- TlBa₂PCl₂ (No. 187), neutral thallium-on-barium antisite defect (Tl_{Ba}), 24-atom supercell: DFT (r2SCAN) cell spin magnetic moment 1 μB, maximum local spin moment 0.092 μB
- rocksalt calcium oxide (No. 225), scandium substituting for calcium (Sc_{Ca}), site fraction 1/16: DFT (PBEsol) (remark: doubtful: the moment doesn't fit the electron count, so bands are partly filled on this k-mesh) cell spin magnetic moment 0.778 μB, maximum local spin moment 0.110 μB
- ReCoSr₂O₆ (No. 14), chlorine substituting for oxygen (Cl_{O}) (site 1 of 3), site fraction 1/24: r2SCAN+rVV10 (remark: not the ground state; doubtful) cell spin magnetic moment 11 μB, maximum local spin moment 2.610 μB
- CsRbTe3 (Cc), As substituting for Te (5-fold site), 1 in 18: BLYP cell spin magnetic moment 1 μB, maximum local spin moment 0.466 μB
- Ti₃GeO₈ (No. 115), tantalum substituting for titanium (Ta_{Ti}) (site 1 of 2), site fraction 1/12: r2SCAN+D3(BJ)-ATM (remark: doubtful: the moment doesn't fit the electron count, so bands are partly filled on this k-mesh) cell spin magnetic moment 0.555 μB, maximum local spin moment 0.070 μB
- CrMgRbF₆ (No. 149), nickel substituting for chromium (Ni_{Cr}), site fraction 1/6: DFT (PBEsol) (remark: doubtful: the moment doesn't fit the electron count, so bands are partly filled on this k-mesh) cell spin magnetic moment 16.59 μB, maximum local spin moment 2.437 μB
- In₂SrI₄ (No. 12), selenium substituting for iodine (Se_{I}) (3-fold site), site fraction 1/20: r2SCAN+rVV10 cell spin magnetic moment 1 μB, maximum local spin moment 0.173 μB
- Ir₃Fe (No. 221), cadmium substituting for iron (Cd_{Fe}), site fraction 1/8: DFT (r2SCAN) (remark: doubtful) cell spin magnetic moment 25.33 μB
- CrLiBr₄, neutral chromium-on-lithium antisite defect (Cr_{Li}) in a sheet, 36-atom supercell: DFT (PBEsol) cell spin magnetic moment 23 μB, maximum local spin moment 3.285 μB
- Rb2Cu2STe (Amm2), N substituting for S, 1 in 6: DFT (r2SCAN) cell spin magnetic moment 1 μB, maximum local spin moment 0.497 μB
- Al4PAsSb2 (R3m), neutral Sb-on-Al antisite (next to 1 As and 3 P), 32-atom cell: DFT-LDA cell spin magnetic moment 0.000 μB, maximum local spin moment 0.000 μB
- Cs₂GeAs₂ (No. 72), neutral germanium vacancy (V_{Ge}), 30-atom supercell: WC (remark: doubtful: the moment doesn't fit the electron count, so bands are partly filled on this k-mesh) cell spin magnetic moment 3.821 μB, maximum local spin moment 0.744 μB